crystal & space group & system & method & remark & result \\
\hline
m-HfO$_{2}$ & - & $\mathrm{Te_{O}}$ defect, 3-coordinate O site, mean O–Hf bond length 2.08 Å, spin-only moments 1 μB (charge +1) and 0 μB (charge 0) & DD-r2SCAN & it has rearranged away from the named sites; one charge is never the lowest (negative U) & (0/+) CTL above the VBM 3.09 eV; (0/+) CTL below the CBM 3.49 eV \\
α-Si$_{3}$N$_{4}$ & - & $\mathrm{Ce_{Si}}$ defect, 6c Wyckoff site, 4 N neighbors, mean distance 1.74 Å & DD-RSH-CAM & less sure for a partly filled d or f shell; the carriers may be the host's own; a charge may not be stable; not checked against measurements & (0/2+) CTL above the VBM 0.82 eV; (0/2+) CTL below the CBM 6.43 eV \\
4H-SiC & - & $\mathrm{Cd_{Si}}$ defect, hexagonal Si site, spin moment 2 μB in charge state 0 and 1 μB in charge state -1 & HISS & this method missed its lab check & (−/0) CTL above the VBM 1.14 eV; (−/0) CTL below the CBM 2.54 eV \\
monoclinic ZrO$_{2}$ & P2$_{1}$/c, No. 14 & nearest-neighbor $\mathrm{N_{O}}$–$\mathrm{H_{i}}$ pair, ground-state configuration in each charge state & DD-r2SCAN & not checked against measurements & (0/2+) CTL above the VBM 2.03 eV; d(E$_{T}$ − E$_{V}$)/dp, +2/0 level -7 meV/GPa; pressure dependence of the (+2/0) level depth below E$_{C}$, d(E$_{C}$ − E$_{T}$)/dP 9 meV/GPa \\
3R-MoS2 & R3m & interstitial Al & DD-RSH-CAM & a lower state may be missing; a less sure level; may be too deep; this method missed its lab check & (0/+) CTL above the VBM 1.30 eV; (0/+) CTL below the CBM 0.08 eV \\
La_W in free-standing monolayer 2H-WS$_{2}$ & - & - & dielectric-dependent range-separated hybrid r2SCAN & such values missed their lab check & (2−/−) CTL above the VBM 2.35 eV; (2−/−) CTL below the CBM 0.57 eV; ε(-1/-2) − E$_{vac}$ -4.08 eV \\